Simulation summary

- surface step RhF* + H* → Rh* + HF* on RhAl(110) terminated by both Al and Rh: rev-vdW-DF2 (remark: this method missed its lab check; the saddle is only one stage's, and another may be higher; DFT didn't follow the whole path) transition-state energy relative to the separately adsorbed reactants 0.63 eV
- bare W(110), reaction phenol → C6H5O* + H* (by C-H scission), 1.13 nm² cell: r2SCAN+rVV10 q_Bader of the reacting C atom at the transition state -0.46 e, q_Bader of the reacting H atom at the transition state -0.14 e
- Ru (elemental ruthenium) in Fm-3m, Cr on Ru's site at the coherent twin boundary on (111): r²SCAN (remark: not checked against measurements; the reference site may not be converged) segregation energy at the site closest to the fault plane (negative = bound) -0.038 eV, E_seg at the most stable site near the fault, negative for binding -0.044 eV
- Cu3Al in Pmmn, with the a axis shorter than b: r²SCAN (remark: not checked against measurements) Sharvin conductance per unit area through the (111) plane 0.983 ×10¹⁵ S/m², orientation-averaged ballistic conductance per unit area 0.975 ×10¹⁵ S/m²
- clean a-HfO2, etch step CHF3(g) → CF2 (near the surface, with no covalent bond to it) + F (on 1 Hf) + H (on 1 O) (CHF3 breaking its C-F bond), 1.19 nm^2 surface supercell: RPBE//r2SCAN+rVV10 (remark: not checked against measurements; one patch of a glass that a learned potential made) energy barrier from the adsorbed state 0.60 eV, TS energy relative to separated reactants 0.44 eV, energy barrier for the back reaction 0.33 eV
- CH2CH2I adsorbed on Mo(110) already carrying 2.7 CH2CHCH2 adsorbates per square nanometre, cell cross-section 1.12 nm^2: rev-vdW-DF2 (remark: this method missed its lab check on clean surfaces) reaction energy to form it from the gases CH4, HI and H2 0.90 eV
- amorphous InGaZnO4, Zn atom (neighbours O at 1.86, 1.90 and 2.05 Å; nearest metal In at 2.95 Å; 1.92 Å from the defect) at an O vacancy (charge +1; the missing O was bonded to 1 In and 3 Zn; nearest metals Zn at 1.9 Å, Zn at 2.1 Å, In at 2.1 Å, Zn at 2.5 Å and Ga at 3.3 Å): HSE06 on r2SCAN geometries (remark: not checked against measurements; a learned potential made the glass; it may ionize in a larger cell; the isotropic part lacks core polarization; this form is never the stable one in HSE06) a_iso(⁶⁷Zn) 161 MHz, principal ⁶⁷Zn hyperfine coupling constant of smallest magnitude 153 MHz, zinc-67 principal hyperfine parameter A of intermediate magnitude 156 MHz, largest-magnitude principal component of the zinc-67 hyperfine interaction 174 MHz
- CoAl in Pm-3m, B migration by the interstitial mechanism, at the highest saddle for diffusion in three dimensions, B next to 4 Co and 2 Al: r²SCAN (remark: run without spin, though r2SCAN would give the crystal moments) energy ħω of the lower of the two B modes transverse to the diffusion path (frozen lattice) 86 meV, higher vibrational energy ħω of B perpendicular to the migration path (host atoms fixed) 110 meV
- amorphous In-Ga-Zn-O (In:Ga:Zn = 1:1:2), In atom (bonded to 6 O; 3.31 Å from the defect) at interstitial H (charge +1; as a hydroxyl; nearest metals Zn at 2.5 Å, Zn at 2.6 Å, Zn at 2.6 Å, Zn at 2.9 Å and Zn at 3.0 Å): r²SCAN (remark: not checked against measurements; a learned potential made the glass; includes a lasting rearrangement of the glass; without the cell's charged background, about 0.2 eV higher per unit of positive charge; with the core hole its sign may differ) initial-state contribution to the In 1s binding energy shift from the average over In atoms in the defect-free film 0.20 eV, initial-state contribution to the In 1s binding energy shift, referenced to the same atom with no defect present 0.08 eV
- Pd in place of one Si atom 2.5 Å below the Si-terminated tetragonal MoSi2(112) surface: RPBE on rescaled rev-vdW-DF2 geometries (remark: the same calculation in rev-vdW-DF2 missed its lab check on pure metals) ΔE_sub (Pd from Pd(s), Si to Si(s)) 1.75 eV, seg. energy (ref. like site at depth 4.4 Å, negative favors this site) -0.47 eV
- β-gallia, oxygen divacancy (V_O–V_O), at O sites with 3 Ga neighbors (average 1.91 Å) and 4 Ga neighbors (average 2.01 Å), spin moment 1 μB in the +3 charge state and 0 μB in the +2 charge state, with the +2 charge state in a metastable structure: r2SCAN + one-dimensional multiphonon theory with HSE06 coupling (remark: one charge is never the lowest (negative U); the pair isn't bound at some charges; the host also self-traps holes; the repulsion is overstated; such values missed their lab check badly, and real capture can be far faster) direct multiphonon hole capture cross-section at 300 K, charge state +2 2.1e-24 cm²
- isolated Cs atom on a suspended pristine 1H-NbS2 monolayer: rev-vdW-DF2 (remark: not checked against measurements) out-of-plane migration barrier through the layer from the landing site 13.80 eV